Computed values

formula & system & method & remark & WF [eV] \\
\hline
ReWS3Se & nanosheet & DFT-r2SCAN & doubtful & 4.55 \\
VMoTe4 & nanosheet & DFT-PBE & doubtful & 4.89 \\
ordered W0.5Mo0.5Te2 & nanosheet & DFT-PBE & - & 4.50 \\
MoS2 & nanosheet, in-plane strain: -0.5%, biaxial & DFT (LDA) & - & 5.86 \\
TiZrVS6 & nanosheet & DFT-r2SCAN & - & 6.13 \\
PtHfS2Te2 & nanosheet & DFT-PBEsol & doubtful & 4.50 \\
GaSbSeTe2 & nanosheet & DFT-PBEsol & - & 4.93 \\
MoSTe & nanosheet, with the lattice vectors of HfSTe & DFT (LDA) & doubtful & 5.34 \\
SnSTe & nanosheet & DFT-PBE & doubtful & 5.01 \\
FeMn2O6 & nanosheet & DFT-r2SCAN & not the ground state; doubtful & 7.18 \\
SnTaS3Se & nanosheet, in-plane strain: +1%, biaxial & rSCAN & doubtful & 5.46 \\
ordered W0.5Mo0.5O3 & nanosheet, in-plane strain: -1.6%, biaxial & DFT-PBEsol & doubtful & 8.70 \\
SnTa3Se8 & nanosheet, with the lattice vectors of Ti3SnSe8 & DFT (LDA) & - & 5.12 \\
TiSnSe3Te & nanosheet & WC & doubtful & 5.22 \\
SnTiSe4 & nanosheet & DFT-r2SCAN & - & 5.92 \\
Sn2W2S4Te3Se & sheet & DFT-PBEsol & doubtful & 5.30 \\
Ge & nanosheet & DFT-r2SCAN & doubtful & 4.88 \\
ordered ZrMoTe1.5Se2.5 & nanosheet & DFT-PBE & doubtful & 4.94 \\
NbVSe4 & nanosheet & DFT (LDA) & - & 5.72 \\
AgF2 & nanosheet & DFT-PBE & - & 7.08 \\
FeTe & nanosheet, with the lattice vectors of FeSe & DFT-PBE & - & 4.32 \\
Zr2MoHfTe8 & nanosheet & DFT-PBE & - & 4.76 \\
NbWS2Se2 & sheet, -0.75% biaxial strain in its plane & DFT-PBEsol & doubtful & 5.81 \\
TiSe2 & nanosheet, in-plane strain: +1.2%, biaxial & DFT-PBEsol & - & 5.38 \\